RuO4 adsorbed on a full inhibitor layer of 3-hexyne (bound by hexyne → C6H9* + ½ H2; 3.2 per nm²) on clean (0001) surface of ruthenium (10 Pa gas pressure, 1.57 nm² cell) was studied in transition-state theory on r2SCAN+rVV10 (remark: not checked against measurements; the adsorbed precursor is ionized, so this holds only at about one per cell; with estimated vibrations), where its log10 of the equilibrium fractional coverage by the intact molecule, ignoring reactions (250 °C) equals -1.9. Within optB88-vdW//r2SCAN+rVV10, the reaction AlMe3 → AlMe2* + Me* (AlMe3 = trimethylaluminium) at a full inhibitor layer of (dimethylamino)trimethylsilane (bound by SiMe3(NMe2) + H* → SiC3H9* + C2H7N; 2.7 per nm²), less one molecule per cell, on amorphous Al2O3 with 7.2 OH per nm² (1.11 nm² cell) (remark: not checked against measurements; one patch of a glass that a learned potential made; the slab has a lower form) is found to have a reaction energy (from the separated reactants to the adsorbed products) of -0.06 eV. Interstitial K in zinc-blende InAs (space group F-43m) (with the pure elements as reservoirs) was studied in r2SCAN+rVV10 with HSE06 band edges (remark: a lower state may be missing; not checked against measurements), where its formation energy with Fermi level in mid gap equals 0.47 eV and its most stable charge with Fermi level in mid gap equals 1 e. Within r2SCAN + transition-state theory with a kT/h prefactor, an N dangling bond (backed by two Si) near the interface of Si3N4 on the polar faces of Al0.25Ga0.75N (5.5 Å into the amorphous Si3N4 from interface 1, the metal face, (0001), of Al0.25Ga0.75N against Si3N4, total charge 0, reaction: N• + H2 → N-H + H) (remark: one path at one site in one model; the released atom ends up bonded, not free; not checked against measurements) is found to have a log10 of the zero-point-corrected reverse rate per second (at 125 °C) of 0.1 and a log10 of the zero-point-corrected reverse rate per second (at 400 °C) of 5.6. Within HSE06 on r2SCAN+rVV10 geometries, a free-standing (110) film of 6 cation layers cut from tetragonal (P42/nmc) HfO2 (indexed on a 3.6 × 3.6 × 5.2 Å cell, with 2 HCl taken up on each face per 26 Å² cell) (remark: not checked against measurements; it may have no barrier to the lower form; sensitive to the arrangement of H; only metastable; the k-mesh can miss a band edge) is found to have an electron affinity (from the bulk band edge, mean of both faces) of 3.42 eV. Within r2SCAN, C on O's site in bixbyite In2O3 (space group Ia-3) (charge +4, C relaxed off the site, like an interstitial beside a vacancy) is found to have a distance from C to O (the nearest O among the neighbors of C and of its starting site) of 1.29 Å, a distance from C to O (the 2nd nearest O among the neighbors of C and of its starting site) of 1.30 Å, a distance from C to In (the nearest In among the neighbors of C and of its starting site) of 2.29 Å, a distance from C to In (the 2nd nearest In among the neighbors of C and of its starting site) of 2.66 Å, a distance from C to In (the 3rd nearest In among the neighbors of C and of its starting site) of 2.92 Å and a distance from C to In (the 4th nearest In among the neighbors of C and of its starting site) of 3.12 Å. Within ωB97M-V//ωB97X-D3(BJ), the gas-phase dissociative electron attachment e⁻ + Zr(OMe)4(NH3) → Zr(OMe)3(NH3) + OCH3⁻ (remark: not checked against measurements) is found to have a thermochemical threshold energy at 0 K of 3.35 eV. Within ωB97M-V//ωB97X-D3(BJ), gaseous Zr(CH2SiMe3)Cl3 (name: trichloro(trimethylsilylmethyl)zirconium) (remark: not checked against measurements) is found to have a vertical ionization energy of 9.71 eV, an adiabatic ionization energy (the cation is rearranged) of 8.91 eV, a vertical electron affinity of 0.72 eV, an adiabatic electron affinity of 1.33 eV and an anion vertical detachment energy of 1.92 eV. SiMe3(NHSiMe3) adsorbed on α-cristobalite SiO2(101) with 4.9 Si-CH3 per nm² (adsorbed without dissociation, 0.61/nm²) was studied in r2SCAN+rVV10, where its deformation energy of the surface equals 0.04 eV, its deformation energy of the adsorbate equals 0.06 eV, its interaction energy of the deformed adsorbate and surface equals -0.57 eV and its nonlocal dispersion term of the adsorption energy equals -0.43 eV. Within rev-vdW-DF2, loss of one Cl atom from adsorbed SiClI3 to the surface, forming SiI3* and Cl*, on Si-terminated MoSi2(112) in the tetragonal phase (remark: the barrier may be far too high, as the path may not begin at the reactant's lowest pose; DFT didn't follow the whole path; an earlier saddle may be higher) is found to have a Cl-Si distance in the transition state (breaking bond) of 3.03 Å, a magnitude of the transition state's imaginary frequency (rigid slab) of 19 cm-1, a net Bader charge on the adsorbate in the transition state of -1.11 e and a zero-point correction to the forward barrier of 0.00 eV. Ga2O3 (space group C2/m) (β-gallia-type structure, axes b < c < a, β = 104°, in tension along [010], other stresses relaxed) was studied in r2SCAN, where its transverse strain (perpendicular to the load and to [100], at 1% tensile strain) equals 0.0 %, its transverse strain (perpendicular to the load and to [100], at 2.5% tensile strain) equals 0.0 %, its transverse strain (perpendicular to the load and to [100], at 5% tensile strain) equals 0.0 % and its transverse strain (perpendicular to the load and to [100], at 7.5% tensile strain) equals -0.1 %. Within r2SCAN+rVV10//PBE0-D3(BJ), the gas-phase reaction CH2CCHC(CH2)OH → CH2CCCCH2 + H2O (remark: not checked against measurements) is found to have a reaction enthalpy at 298 K of 132.0 kJ/mol. Within r2SCAN+rVV10, a surface Rh atom (bonded to 9 Rh, and to C of the adsorbate; 0.1 Å above the adsorbate-free surface's top heavy atom; one of 2 alike) beside reacted CH2 (split into CH (on Rh) and H (on Rh)) on pristine rhodium (111) substrate (at a coverage of 1.01/nm²) (remark: other products may be lower) is found to have a shortest bond length Rh-Rh of 2.62 Å, a longest bond length Rh-Rh of 2.78 Å and a bond length Rh-C (to the adsorbate) of 1.96 Å. Within PBE0-D3(BJ), gaseous Ba(guan)2 (guan: N,N'-diisopropyl-2-dimethylamidoguanidinato) is found to have a shortest Ba-N distance (centre to ligand) of 2.608 Å, a longest Ba-N distance (centre to ligand) of 2.665 Å, an intrinsic atomic orbital charge on the central Ba of 1.82 e and a Bader charge on the central Ba of 1.57 e. Within RPBE ΔSCF on r2SCAN+rVV10 geometries, a C atom (in C6H5S; bonded to H and 2 C, and to 2 W of the surface) of reacted PhSH (split into C6H5S (on W) and H (on W)) on pristine tungsten (110) substrate (at a coverage of 0.88/nm²) (remark: not checked against measurements; other products may be lower) is found to have a core-level C 1s binding-energy shift (relative to C bonded to H and 2 C in gaseous PhSH, 1.39 and 1.39 Å from its heavy neighbours, after adding the adsorbate-free surface's work function) of -0.66 eV. Within r2SCAN, a single Ga impurity in porous organosilicate glass (SiCOH) with methyl groups numbering two-thirds of the Si atoms (defect charge +2, energetically preferred site of each cell, arithmetic mean over cells) (remark: the glass is a bond-switching model) is found to have a Bader charge of Ga of 1.29 e and a net spin moment of 1 μB. Within HSE06 + one-dimensional multiphonon theory, Fe at an interstitial site in 4H-SiC (spin state with total moment 2 μB for defect charge +2 and 3 μB for defect charge +1, metastable form of the defect at charge +2) (remark: a lower electronic state was found; such values missed their lab check badly, and real capture can be far faster) is found to have a direct multiphonon capture cross-section at 300 K (hole capture at charge +1) of 6e-18 cm², a direct multiphonon capture cross-section at 150 K (hole capture at charge +1) of 1.1e-18 cm², a direct multiphonon capture cross-section at 450 K (hole capture at charge +1) of 1.2e-17 cm², a direct multiphonon capture coefficient at 300 K (hole capture at charge +1) of 5.5e-11 cm³/s and an activation energy of the capture cross-section near 300 K (hole capture at charge +1) of 0.05 eV. Within optB88-vdW//rev-vdW-DF2, CHCHCCH adsorbed on Cu(111) (remark: the same calculation in rev-vdW-DF2 missed its lab check) is found to have a formation energy (against CH4(g) and H2(g)) of 6.31 eV. Within r2SCAN, an O atom (bonded to 4 Zn; 3.90 Å from the defect) at an O vacancy (charge +2; the missing O was bonded to 4 Zn; nearest metals Zn at 2.1 Å, Zn at 2.3 Å, Zn at 2.3 Å, Zn at 2.4 Å and Zn at 2.9 Å) in non-crystalline Ga-Zn oxide of metal composition Ga:Zn = 1:5 (remark: such values missed their lab check; a learned potential made the glass) is found to have a quadrupole coupling C_Q of ¹⁷O of -1.82 MHz and a field-gradient asymmetry η of 0.36. The reaction C5H7O2* + H* → Hacac at a full inhibitor layer of acetylacetone (enol) (bound by Hacac + OH* → C5H7O2* + H2O; 2.0 per nm²) on amorphous TiO2 with 4.1 OH per nm² (1.46 nm² cell) was studied in transition-state theory on rev-vdW-DF2//r2SCAN+rVV10 (remark: r2SCAN+rVV10 missed its lab check on layers' densities and losses; one patch of a glass that a learned potential made), where its Arrhenius activation energy of desorption of the gaseous product (250 °C) equals 1.14 eV and its log10 of the rate constant of desorption of the gaseous product in s⁻¹ (250 °C) equals 7.1. one niobium atom on an unsupported 1H-phase WSe2 monolayer with one selenium vacancy on the upper side was studied in HSE06+rVV10 on r2SCAN+rVV10 geometries (remark: the same calculation in r2SCAN+rVV10 missed its lab check; the top is a crossing of two electronic states), where its energy relative to the free atom (at the transition state for passing through) equals -1.46 eV and its energy relative to an adatom on the pristine sheet (at the transition state for passing through) equals 0.31 eV. Within r2SCAN-D4/SMD//B3LYP-D4, the aqueous oxidation of the Si-Si bond of Si(SiH3)F2-SiH3 (a cluster model of silicon) by peracetic acid with HF (microsolvated by 3 additional waters, 1 M etchant with its components preassociated, oxidation via a stepwise route) (remark: this method missed its lab check; the change with temperature is unreliable) is found to have a log10 of the Eyring rate per bond in s⁻¹ (80 °C, 1 mol/L of preassociated etchant) of 6.9. Within r2SCAN + dilute-defect thermodynamics with r2SCAN vibrations, Si_Ni antisite paired with an Ni interstitial in Ni2Si (space group No. 62) (most stable of the geometries considered) (remark: not checked against measurements) is found to have a log10 of the equilibrium concentration per lattice site at 400 °C (stoichiometric crystal) of -28.9, a log10 of the equilibrium concentration per lattice site at 400 °C (0.2 at.% excess Ni) of -31.8 and a log10 of the equilibrium concentration per lattice site at 400 °C (0.2 at.% excess Si) of -20.2. Within r2SCAN+rVV10, an unsupported (100) nanosheet comprising 4 cationic layers of orthorhombic Pca21-ZrO2 (polar c axis, bare surfaces) (remark: not checked against measurements; it may have no barrier to the lower form; only metastable; the k-mesh can miss a band edge) is found to have an electron affinity (from the bulk band edge, face with the higher vacuum level) of 3.67 eV and an electron affinity (from the bulk band edge, face with the lower vacuum level) of 3.33 eV. The 90° Shockley partial dislocation in Si (space group No. 227) (Burgers vector 1/6⟨112⟩, line along ⟨110⟩, glide plane (111), core structure: glide set, with the single-period reconstruction, dipole array with cores 19 Å apart) was studied in HSE06 on r2SCAN geometries (remark: the same calculation in r2SCAN missed its lab check), where its core energy above that of the lowest structure in r2SCAN equals 0.059 eV/Å. Within r2SCAN-D4//ωB97X-D3(BJ), the gas-phase ion-pair formation e⁻ + RhCp(CO)(CNMe) → RhCp(CNMe)⁻ + CO⁺ + e⁻ (CNMe: methyl isocyanide) (remark: not checked against measurements) is found to have a thermochemical threshold energy at 0 K of 15.17 eV. Within r2SCAN with HSE06 band edges, Mo at an interstitial site in ordered In0.125Al0.875N (space group No. 8) (ordered alloy, Mo chemical potential of -1.07 eV with respect to elemental molybdenum) (remark: a lower state may be missing; an unsure finite-size correction; not checked against measurements) is found to have a formation energy with Fermi level at valence band top (charge +6) of 1.74 eV, a formation energy with Fermi level at valence band top (charge +5) of 0.97 eV, a formation energy with Fermi level at valence band top (charge +4) of 0.88 eV, a formation energy with Fermi level at valence band top (charge +3) of 1.60 eV, a formation energy with Fermi level at valence band top (charge +2) of 3.46 eV and a formation energy with Fermi level in mid gap of 7.99 eV. Sb_Mo point defect in suspended monolayer 2H-MoTe2 was studied in rev-vdW-DF2 (remark: such values missed their lab check), where its transition level above valence band (+2/+1) equals -0.60 eV, its transition level below conduction band (+2/+1) equals 1.71 eV, its transition level relative to the vacuum level (+2/+1) equals -5.68 eV, its transition level above valence band (+1/0) equals 0.01 eV, its transition level below conduction band (+1/0) equals 1.10 eV and its transition level relative to the vacuum level (+1/0) equals -5.07 eV. Within harmonic transition-state theory on rev-vdW-DF2, splitting of chemisorbed CCCCC into adsorbed CCCC and adsorbed C on C54-TiSi2(111) terminated by Si (remark: this method missed its lab check on barriers; the surface itself rearranges; the barrier may be too low, as DFT didn't follow the whole path) is found to have a log10 of the forward rate constant in s⁻¹ (200 °C) of -1.4, a log10 of the forward rate constant in s⁻¹ (300 °C) of 1.2, a log10 of the forward rate constant in s⁻¹ (400 °C) of 3.0 and a log10 of the backward rate constant in s⁻¹ (300 °C, per site at unit coverages) of 4.1. Within r2SCAN, a Ga atom (bonded to 5 O; to 4 O without the defect; 2.94 Å from the defect) at interstitial H (charge +1; as a hydroxyl; nearest metals In at 2.6 Å, In at 2.6 Å, In at 2.7 Å, Ga at 2.8 Å and Ga at 2.9 Å) in amorphous In-Ga-Zn oxide (In:Ga:Zn = 3:1:2) (remark: not checked against measurements; a learned potential made the glass; without the cell's charged background, about 0.2 eV higher per unit of positive charge; with the core hole its sign may differ) is found to have an initial-state Ga 1s binding-energy shift (relative to its element's mean in the defect-free film) of 0.31 eV and an initial-state Ga 1s binding-energy shift (relative to the same atom without the defect) of -0.05 eV. Within HISS, H interstitial (H_i) near the interface, nitrided SiO2 on 4H-SiC polar faces (Si-face 4H-SiC(0001) with nitrided SiO2, in the amorphous SiO2 3.5 Å from interface 1, coordinated to 1 C at charge +1 and 1 Si at charge -1) (remark: one site in one model; its depth differs with its charge; the same calculation in HSE06 missed its lab check) is found to have an effective correlation energy U (charge 0) of -3.13 eV. Within r2SCAN, the 10 O atoms (those within 4 Å of the defect) at interstitial H (charge -1; as H on metal; nearest metals Ga at 1.7 Å, In at 2.0 Å, In at 2.7 Å, Ga at 3.1 Å and Ga at 3.1 Å) in a-InGaZnO4 obtained at a quenching rate of 270 K ps⁻¹ (remark: not checked against measurements; a learned potential made the glass; usually not the lowest form at this charge; without the cell's charged background, about 0.2 eV higher per unit of positive charge) is found to have a mean initial-state O 1s binding-energy shift (relative to the same atoms without the defect) of -0.20 eV.